Calculated properties

tetragonal Au3InSb2 in I4/mmm, no. 139 by r²SCAN+SOC (remark: doubtful: it includes the strain energy of another functional's geometry) => energy of formation -0.09 eV per atom
antifluorite magnesium methanide, tin-on-magnesium substitution, 1 out of 32 by HSE (remark: doubtful: it includes the strain energy of another functional's geometry) => substitution energy 3.51 eV
monoclinic YAu8Al4 in C2/m, no. 12, neutral carbon interstitial, 26-atom simulation cell, with respect to the elemental phases by PET-MAD-S 1.6 (machine-learned potential) => defect formation energy 3.14 eV
rhombohedral Y4AuCu2Zn in R-3m, no. 166 by r²SCAN => density of states within about 0.2 eV of the Fermi level 0.600 states/eV per atom
trigonal LiRhS2 in P-3m1, no. 164 by GGA-PBEsol => bulk modulus 76 GPa
cubic Ba2OsH6 in Fm-3m, no. 225, neutral barium vacancy, 36-site supercell by SCAN => net spin moment of the cell 2 μB, largest spin moment on one atom 0.464 μB
MgWPd6 in P4/mmm, neutral Pd vacancy (next to 2 Mg, 8 Pd and 2 W), 32-atom cell, from the pure elements by HSE (remark: doubtful: it includes the strain energy of another functional's geometry) => defect formation energy 2.28 eV
Nb4W3, (0001) slab, approximately 13 Å thick, {111} in cubic notation, with chromium replacing the outermost tungsten by vdW-DF-cx => work function 4.35 eV
H2ZnSO5 in C2/c, neutral Zn vacancy, 36-atom cell by GGA-PBEsol => calculated widest gap near the Fermi level 4.884 eV, calculated gap between filled and empty levels 0.000 eV
tetragonal sodium rhenate(VII) (NaReO4) in I41/a, no. 88 by GGA-PBEsol => volume 13.9 Å³ per atom
hexagonal Mg3Rh2NiIn3(10-10) surface in P-62m, no. 189, 6.5-Å-thick slab by r²SCAN => work function 4.14 eV
triclinic AlTaSe2S2 in P-1, no. 2 by OFR2 => density of states within about 0.4 eV of the Fermi level 0.173 states/eV per atom
SrAgVTe3 in P21/m, neutral V-on-Te antisite (next to 1 Ag and 2 V), 24-atom cell by r²SCAN+D3(BJ) => density of states within about 0.4 eV of the Fermi level 0.338 states/eV per atom, spin polarisation near the Fermi level 89.50 %, net spin moment of the cell 13 μB, largest spin moment on one atom 2.733 μB
monoclinic Cu2CdHg3Ga2Se8 in C2, no. 5 by r²SCAN => energy of formation -0.46 eV per atom
D022 niobium trialuminide, arsenic-on-niobium substitution, 20% As-doped by r²SCAN+rVV10 => density of states within about 0.4 eV of the Fermi level 0.224 states/eV per atom
stannite-type copper cobalt tin selenide by HSE => calculated widest gap near the Fermi level 1.051 eV, calculated gap between filled and empty levels 1.051 eV, largest spin moment on one atom 2.529 μB
monoclinic ordered Sc0.5In0.5N in C2/c, no. 15, neutral native nitrogen interstitial, 32-site supercell by r²SCAN => net spin moment of the cell 1 μB, largest spin moment on one atom 0.195 μB
monoclinic V3MnO8 in C2, no. 5, neutral oxygen vacancy (site 1 of 4), 24-site supercell by r²SCAN (remark: not the ground state) => density of states within about 0.4 eV of the Fermi level 0.142 states/eV per atom, spin polarisation near the Fermi level 82.50 %, net spin moment of the cell 12 μB, largest spin moment on one atom 4.075 μB
monoclinic Mg2La3In in C2/m, no. 12, tin-on-indium substitution, 1 out of 4 by GGA-PBEsol => density of states within about 0.4 eV of the Fermi level 0.933 states/eV per atom
ZrPdSi in Pnma, Zn substituting for Si, 25% Zn by r²SCAN => lattice constant a 6.661 Å, lattice constant b 3.874 Å, lattice constant c 7.706 Å, mean distance from the doped site to its 9 nearest neighbours 2.710 Å, change in volume per atom 0.950 %
Sr2CaIr in Pnma by GGA-PBEsol => density of states within about 0.4 eV of the Fermi level 0.548 states/eV per atom
trigonal Zr3SeTe5 in P3m1, no. 156, neutral zirconium vacancy (site 3 of 3), 36-site supercell by HISS => density of states within about 0.4 eV of the Fermi level 0.247 states/eV per atom
tetragonal SrIrPdGa2(100) surface in P4/nmm, no. 129, 6.5-Å-thick slab by r²SCAN => surface energy 1.09 J/m²
Ca6ZnAl in I4/mmm by r²SCAN+rVV10 (remark: doubtful: it includes the strain energy of another functional's geometry) => energy of formation -0.11 eV per atom
orthorhombic Ti3Rh(001) surface in Cmcm, no. 63, 8.8-Å-thick slab by GGA-PBEsol => surface energy 2.22 J/m²
Sn3SiGe4C8 in Fmm2 by LDA (remark: doubtful: it includes the strain energy of another functional's geometry) => energy of formation 0.52 eV per atom
hexagonal Pd5Zn(10-10) surface in P-62m, no. 189, 16.3-Å-thick slab by MS-B86bl (remark: doubtful: it includes the strain energy of another functional's geometry) => surface energy 1.70 J/m²
monoclinic Ga7P3As2Sb2 in Cm, no. 8, neutral antimony on the phosphorus site (site 2 of 3), 42-site supercell by HSE => calculated widest gap near the Fermi level 0.274 eV, calculated gap between filled and empty levels 0.274 eV
La3PtCu in C2/m, (010) surface, 4.0 Å film by r²SCAN => surface energy 0.90 J/m²
hexagonal ZrNiGe(10-10) surface in P63mc, no. 186, 7.1-Å-thick slab by GGA-PBEsol => work function 4.87 eV
tetragonal LaY2InO in P4/mmm, no. 123, neutral boron interstitial, 30-atom simulation cell, with respect to the elemental phases by GGA-PBEsol => defect formation energy 0.77 eV
orthorhombic CuBSSe in I212121, no. 24 by SOGGA => hole mass (harmonic mean over directions) 0.650 m_e